Calculated properties

[PBEsol + Boltzmann transport] bcc W(110) roughened by a two-layer-high mound of about one monolayer of its own atoms, slab supercell with a 114 Å² surface area per side (remark: the same calculation in r2SCAN missed its lab check): drift-momentum loss fraction 1 − p on electron scattering (specular = 0) = 0.694, current-direction-averaged slope of film resistivity versus inverse thickness per surface, thick-film limit = 9.31 μΩ cm nm, (ρ_film − ρ_0)·t/2 for a thick film with two identical surfaces, j ∥ [001] = 11.19 μΩ cm nm, (ρ_film − ρ_0)·t/2 for a thick film with two identical surfaces, j ∥ [11̄0] = 7.43 μΩ cm nm
[PBEsol + Boltzmann transport] Al-terminated θ-CuAl2(001) under a thin melt-quenched TiN layer, layer of 44 atoms per nm², mean of 2 samples, 144 Å² surface cell (remark: the same calculation in r2SCAN missed its lab check on pure metals; a learned potential made the layer; so thin a layer can crystallize, which makes the result depend on the cell): drift-momentum loss fraction 1 − p on electron scattering (specular = 0) = 0.661, (ρ − ρ_bulk)·d per surface of a thick film = 12.56 μΩ cm nm
[r²SCAN + Boltzmann transport] Rh-terminated RhAl(100) surface, CsCl structure type, atomically flat and clean, minimal surface repeat unit (remark: this method missed its lab check on pure metals): drift-momentum loss fraction 1 − p on electron scattering (specular = 0) = 0.021, (ρ − ρ_bulk)·d per surface of a thick film = 0.88 μΩ cm nm, unrelaxed 1 − p, with p the Fuchs specularity parameter (0 for specular reflection) = 0.022, excess resistivity × film thickness per surface, thick-film limit, assuming completely diffuse surface scattering = 41.83 μΩ cm nm
[r²SCAN + Boltzmann transport] hcp Ru(0001) with one surface Ru vacancy per cell, slab supercell with a 101 Å² surface area per side (remark: this method missed its lab check): drift-momentum loss fraction 1 − p on electron scattering (specular = 0) = 0.531, (ρ − ρ_bulk)·d per surface of a thick film = 3.80 μΩ cm nm, cross section for diffuse scattering per defect = 50.3 Å², rise in ρd above the clean-surface value, normalised to one defect per nm² = 3.60 μΩ cm nm
[PBEsol + Boltzmann transport] face-centred cubic iridium (100) surface carrying one fluorine adatom per surface cell, slab supercell with a 118 Å² surface area per side (remark: the same calculation in r2SCAN missed its lab check): drift-momentum loss fraction 1 − p on electron scattering (specular = 0) = 0.382, (ρ − ρ_bulk)·d per surface of a thick film = 2.80 μΩ cm nm, cross section for diffuse scattering per defect = 14.1 Å², rise in ρd above the clean-surface value, normalised to one defect per nm² = 1.03 μΩ cm nm
[PBEsol + Boltzmann transport] Si-terminated fluorite NiSi2(111) with an ordered adlayer of one H atom per primitive surface cell, terminated with the top layer 0.78 Å above the next ((Ni)) layer, (1×1) surface cell (remark: the same calculation in r2SCAN missed its lab check on pure metals; the layer's order was imposed; the layer has no moiré or disorder to scatter from): drift-momentum loss fraction 1 − p on electron scattering (specular = 0) = 0.503, (ρ − ρ_bulk)·d per surface of a thick film = 14.26 μΩ cm nm
[PBEsol + Boltzmann transport] I4/mmm Pt2Si(112) with one adsorbed C atom per cell, 137 Å² surface cell (remark: the same calculation in r2SCAN missed its lab check on pure metals): drift-momentum loss fraction 1 − p on electron scattering (specular = 0) = 0.826, current-direction-averaged slope of film resistivity versus inverse thickness per surface, thick-film limit = 24.94 μΩ cm nm, (ρ_film − ρ_0)·t/2 for a thick film with two identical surfaces, j ∥ [111̄] = 20.55 μΩ cm nm, (ρ_film − ρ_0)·t/2 for a thick film with two identical surfaces, j ∥ [11̄0] = 29.31 μΩ cm nm, cross section for diffuse scattering per defect = 6.3 Å², rise in ρd above the clean-surface value, normalised to one defect per nm² = 1.90 μΩ cm nm
[LAK + Boltzmann transport] Si-terminated C40 VSi₂(101̄1) with a flat, clean surface, cut with its top layer 0.52 Å above the next (Si/V) layer, primitive surface cell (remark: the same calculation in r2SCAN missed its lab check on pure metals): drift-momentum loss fraction 1 − p on electron scattering (specular = 0) = 0.633, current-direction-averaged slope of film resistivity versus inverse thickness per surface, thick-film limit = 23.18 μΩ cm nm, (ρ_film − ρ_0)·t/2 for a thick film with two identical surfaces, j ∥ [12̄10] = 17.37 μΩ cm nm, (ρ_film − ρ_0)·t/2 for a thick film with two identical surfaces, j ∥ [101̄2̄] = 29.08 μΩ cm nm, unrelaxed 1 − p, with p the Fuchs specularity parameter (0 for specular reflection) = 0.627, excess resistivity × film thickness per surface, thick-film limit, assuming completely diffuse surface scattering = 36.62 μΩ cm nm